[r2SCAN on HSE06 geometries] diamond cubic elemental silicon (No. 227), substitutional Rh, charge 0, spin 1/2, about C3v symmetry, nucleus: Si with 1 Rh at 2.30 Å and 3 Si at 2.35 to 2.39 Å, 3.9 Å from the atom with the most spin, mean of 3 alike (remark: sensitive to the k-mesh): net spin on the atom (in its Voronoi cell) = 0.039 electrons